| compound | system | theory | shortest Mo-Mo distance within the cluster [Å] | shortest distance to a surface O atom [Å] | net Bader charge on the cluster [e] | net Hirshfeld spin moment on the cluster [μB] | adhesion energy against the free cluster frozen in this shape (positive if bound) [eV] |
|---|---|---|---|---|---|---|---|
| supported Mo_4 cluster on bare hex-La2O3(0001) | lowest-energy 3D or upright configuration | r²SCAN+rVV10 | 2.27 | 2.07 | 0.36 | 2.2 | 5.63 |